[ωB97M-V//ωB97X-D3(BJ)] gaseous GaH2(OMe2), name: (dimethyl ether)dihydridogallium (remark: not checked against measurements): adiabatic electron affinity (the anion is in loosely held pieces) = 0.91 eV
[transition-state theory on r2SCAN+rVV10 (no better than guessing on published processes)] bare TiSi2(001) (C54 phase) vs OH-terminated amorphous SiO2 (4.1 groups/nm²), initial uptake of HfCl4 after the inhibitor butylphosphonic acid (100 Pa; a layer with a one-molecule gap in each cell wherever it stays), precursor pressure of 10 Pa (remark: this method missed its lab check on sticking probabilities; first steps on ideal surfaces, not a film's selectivity; one patch of a glass that a learned potential made; the limits are for a further step that takes 1 s or no time; the slab has a lower form; this approach missed its lab check on selectivity; uptake on SiO2 may be too high; uptake on TiSi2(001) is rough): lower limit of log10 of the uptake rate on TiSi2(001) over that on SiO2 (250 °C) = -3.6, lower limit of log10 of the uptake rate on TiSi2(001) over that on SiO2 (350 °C) = -5.8, upper limit of log10 of the uptake rate on TiSi2(001) over that on SiO2 (250 °C) = 0.0, upper limit of log10 of the uptake rate on TiSi2(001) over that on SiO2 (350 °C) = 0.0
[PBEsol on rescaled r2SCAN geometries] Cu (copper) in Fm-3m, freestanding nanowire (growth direction [100], diameter 0.75 nm), 14 atoms per unit cell, T = 300 K, transport along the wire axis (remark: not checked against measurements): ballistic conductance (Fermi level shifted by -0.2 eV) = 4.36 G₀, ballistic conductance (Fermi level shifted by -0.1 eV) = 5.71 G₀, ballistic conductance (Fermi level shifted by +0.1 eV) = 7.88 G₀, ballistic conductance (Fermi level shifted by +0.2 eV) = 7.73 G₀
[r2SCAN on r2SCAN+rVV10 geometries] am-SiO2 with a surface concentration of 4.1 Si-CH3 moieties per nm², C atom (in C5H2F6O2; bonded to 3 F and C; one of 2 alike) of reacted hexafluoroacetylacetone (enol) (turned into C6H5F6O2 (with CH3 from the slab, on Si)), adsorption density 0.69 nm⁻² (remark: one small patch, and a learned potential made the glass; other products may be lower): Bader charge of C (ground state) = 1.85 e, Bader charge of C (with the core hole, counting its charge) = 0.84 e, adsorbate's gain of Bader electrons with the core hole (which overstates the charge transfer) = 0.11, range of the initial-state C 1s shifts over the like atoms (highest less lowest) = 0.21 eV
[r2SCAN+rVV10//rev-vdW-DF2] TiCpCl3 adsorbed on Si-terminated C54-TiSi2(111) precovered with 7.3 CH3 per nm², simulation cell of 1.36 nm² in the surface plane (remark: the same calculation in rev-vdW-DF2 missed its lab check on clean surfaces; the surface itself rearranges; the layer rearranges into a lower form than its reference; may include a further rebuilding of the surface): adsorption energy (negative if bound) = -0.64 eV, change in adsorption energy from the clean surface (positive if weaker) = -0.04 eV
[r2SCAN+rVV10] Si DB backed by three O atoms near the Si0.75Ge0.25(001)/SiO2 interface, Si0.75Ge0.25 strained to Si, 3.6 Å into the amorphous SiO2 from interface 2, total charge 0, reaction: Si-H + HF → Si-F + H2 (remark: one path at one site in one model; not checked against measurements): energy of the initial state relative to the neutral passivated site alone and HF in the gas = -0.58 eV, energy of the transition state relative to the neutral passivated site alone and HF in the gas = 1.02 eV, reaction energy from separated reactants to separated products = -1.52 eV
[r2SCAN meta-GGA] amorphous In-Zn-O with In:Zn = 1:5, O atom (bonded to 1 In and 3 Zn; 2.98 Å from the defect) at an O vacancy holding two H (charge 0; as two H on metals; the missing O was bonded to 3 In; nearest metals In at 2.0 Å, In at 2.3 Å, In at 2.8 Å, Zn at 3.5 Å and Zn at 3.6 Å) (remark: such values missed their lab check; a learned potential made the glass; the sign means little, as η is near 1): quadrupole coupling C_Q of ¹⁷O = 1.73 MHz, field-gradient asymmetry η = 0.98
[rev-vdW-DF2] the reaction COOH* → CO2* + H* on Al/Sc-terminated Al3Sc(111): O-H distance in the transition state (breaking bond) = 1.38 Å, magnitude of the transition state's imaginary frequency (rigid slab) = 1394 cm-1, net Bader charge on the adsorbate in the transition state = -1.56 e, zero-point correction to the forward barrier = -0.19 eV
[r2SCAN+rVV10//rev-vdW-DF2] reaction N2* → 2 N* on Si-terminated CoSi2(111) precovered with 16.1 Si per nm², simulation cell of 1.12 nm² in the surface plane (remark: not checked against measurements; the surface itself rearranges; the products may have a lower form, or attract): reaction energy (each species adsorbed separately) = 0.46 eV
[ωB97M-V//PBE0-D3(BJ)] gas-phase reaction Ge(NEt2)4 → Ge(NHEt)(NEt2)3 + C2H4 (remark: not checked against measurements): reaction enthalpy at 298 K = 74.3 kJ/mol, Gibbs energy of reaction at 298 K and 1 bar = 20 kJ/mol, Gibbs energy of reaction at 500 K and 1 bar = -16 kJ/mol, Gibbs energy of reaction at 700 K and 1 bar = -52 kJ/mol
[r2SCAN+rVV10] tetragonal (P42/nmc) ZrO2 with Ge on 6.25% of the cation sites, clamped to the polar phase's (001) plane at -1% biaxial strain, in its own lowest orientation, one quasi-random Zr30Ge2O64 cell: mean Born effective charge of Ge = 3.93 e, mean Born effective charge of Zr = 5.42 e, mean Born effective charge of O = -2.66 e
[DFT (PBEsol)] zinc-blende gallium arsenide in F-43m, O incorporated on the As sublattice (OAs), q = +1: on-site force constant of O (softest direction) = 3.3 eV/Å², on-site force constant of O (intermediate direction) = 9.8 eV/Å², on-site force constant of O (stiffest direction) = 9.8 eV/Å²
[DFT-LDA] lanthanum-doped wurtzite Al0.75Sc0.25N (16.7% of cation sites), (0001) layer biaxially strained by -1%, one Al28Sc12La8N48 quasirandom cell, no configurational averaging (remark: not checked against measurements): longitudinal sound speed along c at open circuit = 7.56 km/s
[r2SCAN+rVV10] SiMe3(NHSiMe3) adsorbed on bare TiN(100), molecular adsorbate, areal density 0.86 nm⁻²: net Bader charge on the adsorbate = -0.10 e, work function change on adsorption = -0.38 eV
[HSE06 hybrid DFT] sinoite (disilicon dinitride oxide), Cu incorporated on the Si sublattice (CuSi), charge -2, spin 1/2, about C1 symmetry, nucleus: N with 2 Si at 1.65 Å and 1 Cu at 1.89 Å, 1.89 Å from the atom with the most spin: net p spin on the atom (in its PAW sphere) = 0.043 electrons
[r2SCAN + dilute-defect thermodynamics with r2SCAN vibrations] Al3Pt2 in P-3m1, antisite Pt on the Al sublattice (PtAl), Wyckoff site with 1 equivalent positions per conventional cell, oriented site-symmetry symbol -3m. (remark: not checked against measurements): log10 of the equilibrium concentration per lattice site at 400 °C (stoichiometric crystal) = -20.6, log10 of the equilibrium concentration per lattice site at 400 °C (0.2 at.% excess Al) = -31.3, log10 of the equilibrium concentration per lattice site at 400 °C (0.2 at.% excess Pt) = -6.8
[r2SCAN+rVV10] polar orthorhombic (Pca21) Hf0.5Zr0.5O2 with Ti on 18.8% of the cation sites, stress-free, one quasi-random Hf13Zr13Ti6O64 cell (remark: not checked against measurements): lattice constant a = 5.237 Å, lattice constant b = 4.977 Å, lattice constant c = 5.022 Å
[r2SCAN meta-GGA] amorphous indium gallium zinc oxide with an atomic ratio of In:Ga:Zn = 2:1:1, In atom (with a share of the trapped electrons; neighbours O at 2.07, 2.10 and 2.11 Å; nearest metal In at 2.86 Å; 4.0 Å from the defect) at an O vacancy holding one H (charge -1; as H on metal; the missing O was bonded to 1 In and 2 Ga; nearest metals Ga at 1.9 Å, In at 2.0 Å, Ga at 2.7 Å, Zn at 3.1 Å and Zn at 3.3 Å) (remark: such values missed their lab check, which had only other elements; a learned potential made the glass; it may ionize in a larger cell; metals trap two of the electrons, and in HSE06 such forms are almost never as stable as charge +1): quadrupole coupling C_Q of ¹¹⁵In = 211 MHz, field-gradient asymmetry η = 0.74
[DFT (PBEsol)] interfacial H in the Rh(111)/Si3N4(0001) coincidence interface (beta polymorph of Si3N4), Γ = 1/1.56 atoms/nm², 25:3 interface supercell, twisted by 30°, Si3N4 lattice strained 2% and 2% (remark: the same calculation in r2SCAN missed its lab check; an idealized interface, with no sites tried inside the Si3N4): Rice-Wang change in the work of separation per solute atom (negative if embrittling) (solute on the Rh fracture surface) = -0.19 eV
[LAK] O on N's site in a stack of monoclinic HfO2(001) between TiN(111) electrodes, 3.5 Å inside the electrode from interface 1, at a site bonded to 6 Ti, 6.3×10¹³ per cm² (remark: one site in one model; not checked against measurements): formation energy at the electrode's Fermi level (against O2 molecules and N2 molecules) = -1.73 eV
[r2SCAN+rVV10] pristine W(110), full inhibitor layer of butylamine (bound by BuNH2 → C4H10N* + ½ H2), supercell area 1.48 nm², surface density 6.1 molecules per nm² (remark: this method missed its lab check on layers' densities and losses; this form may be reached only by further steps): mean reaction energy per molecule = -1.59 eV, reaction energy of putting back the most weakly held molecule = -1.06 eV
[rev-vdW-DF2] Si-terminated IrSi(011) slab (axes b < a < c) carrying adsorbed CH2C: shortest bond from adsorbate C to surface Ir = 1.97 Å, shortest bond from adsorbate C to surface Si = 2.03 Å, C-C bond length within the adsorbate = 1.44 Å, C-H bond length within the adsorbate = 1.10 Å
[RPBE + dilute-defect thermodynamics] Ru2Si in Pnma, 0.2 at.% excess Ru (remark: the same calculation in r2SCAN missed its lab check on diffusion in compounds; a lower path may exist): effective activation energy at 300 °C of diffusion by the Ru antisite-vacancy pair, formation plus migration (along b) = 4.71 eV, effective activation energy at 300 °C of diffusion by the Si antisite-vacancy pair, formation plus migration (along b) = 4.66 eV, effective activation energy at 300 °C of diffusion by the divacancy, formation plus migration (along b) = 4.77 eV, effective activation energy at 300 °C of diffusion by the Si interstitial, formation plus migration (along b) = 4.23 eV
[CCSD(T)//ωB97X-D3(BJ)] gas-phase dissociative electron attachment e⁻ + HfCpF2 → HfCpF⁻ + F (remark: not checked against measurements): thermochemical threshold energy at 0 K = 6.06 eV
[harmonic transition-state theory on rev-vdW-DF2] the reaction Al(CH3)3* + RhCl(PF3)2* → Al(CH3)3Cl* + Rh(PF3)2* on Al/Rh-terminated RhAl(110) (remark: this method missed its lab check on barriers; a pose with a barely broken bond is lower; only an estimate, as no saddle converged): log10 of the backward rate constant in s⁻¹ (300 °C, per site at unit coverages) = 7.4
[RPBE//rev-vdW-DF2] CH3CHC(a) → CH2CHC(a) + H(a) on the Al-terminated (110) face of Al3Ta: activation barrier from the adsorbed reactant = 1.47 eV
[r2SCAN+rVV10] the 180° domain wall on (31-40) in wurtzite CuBr, an IDB* with a kink every 3½ cells, whose step moves those kinks, at -3% biaxial strain across the polar axis: mean bond length of Cu (inside a domain) = 2.416 Å, mean bond length of Cu (at the wall) = 2.461 Å
[r2SCAN+rVV10] H2 adsorbate on a fluorinated m-ZrO2(-111) slab, 18.0 F atoms/nm², molecular adsorbate, areal density 0.75 nm⁻² (remark: the surface is metastable, as it has a lower form): net Bader charge on the adsorbate = 0.01 e, vacuum level shift on adsorption = -0.06 eV
[PBE0-D3(BJ)/SMD//B3LYP-D4] the aqueous oxidation of the Si-H bond of SiH2F-H by peracetic acid, 3 further explicit waters, etchant at 1 mol/L, multistep oxidation (remark: this method missed its lab check): Gibbs energy barrier at 25 °C (largest rise from the reactants or any minimum reached first) = 71.5 kJ/mol, log10 of the Eyring rate per bond in s⁻¹ (25 °C, 1 mol/L of etchant) = 0.3
[PBEsol (partly with r2SCAN force constants) + T-matrix and Boltzmann transport] B1 magnesium oxide, Ge incorporated on the Mg sublattice (GeMg), +2 charge state, excluding phonon scattering by free carriers (remark: the same calculation in r2SCAN missed its lab check on dopants that give free carriers; the defect's scattering is probably a little low): threshold defect concentration (lowering the lattice thermal conductivity at 300 K by 10%) = 3.4e+19 cm⁻³, threshold defect concentration (lowering the lattice thermal conductivity at 300 K by 50%) = 5.2e+20 cm⁻³
[PBEsol with spin–orbit coupling + Landauer transport] the (10-11)[1-210] symmetric tilt grain boundary in hcp Hf (remark: the same calculation in r2SCAN missed its lab check): specific resistance = 1.93 fΩ m², mean electron reflection probability = 50.2 %, Landauer conductance per area = 0.2603 ×10¹⁵ S/m²
[r2SCAN ΔSCF on r2SCAN+rVV10 geometries] a-HfO2 (6.7 OH/nm²), C atom (bonded to 3 H and S) of intact adsorbed MeSH, adsorption density 0.84 nm⁻² (remark: its lab check passed, but had no case like this; one small patch, and a learned potential made the glass): core-level C 1s binding energy (from the vacuum level of the adsorbate-free surface, calibrated to one measured line) = 290.39 eV